DFT results

DFT (r2SCAN) run on SrLaTa₂O₃N₃ [Cm, #8] finished: Fröhlich polaron coupling constant α_e of conduction-band electrons = 1.34, Fröhlich polaron binding energy for electrons = 98.1 meV, m_p* (large electron polaron) = 0.679 m₀, Fröhlich coupling constant for holes = 1.55, large hole polaron binding energy = 114.8 meV, effective mass of the large hole polaron = 0.936 m₀
r2SCAN+rVV10 run on Ca3PbS4 [R-3m] finished: Fröhlich polaron coupling constant α_e of conduction-band electrons = 2.06, Fröhlich polaron binding energy for electrons = 69.3 meV, m_p* (large electron polaron) = 0.959 m₀, Fröhlich coupling constant for holes = 1.89, large hole polaron binding energy = 62.33 meV, effective mass of the large hole polaron = 0.760 m₀
r2SCAN+rVV10 run on TeBrO₃F₅ [P2₁/c, #14] finished: Fröhlich polaron coupling constant α_e of conduction-band electrons = 7.04, Fröhlich coupling constant for holes = 9.67, mode-averaged longitudinal polar-optical phonon energy = 46 meV, total (electronic + ionic) dielectric constant used for polaron modeling = 3.9
r2SCAN+rVV10 run on HgTe₂O₂F₁₀ [C2/c, #15] finished: Fröhlich polaron coupling constant α_e of conduction-band electrons = 3.31, Fröhlich polaron binding energy for electrons = 129.3 meV, m_p* (large electron polaron) = 1.800 m₀, Fröhlich coupling constant for holes = 14.36, mode-averaged longitudinal polar-optical phonon energy = 37 meV, total (electronic + ionic) dielectric constant used for polaron modeling = 3.9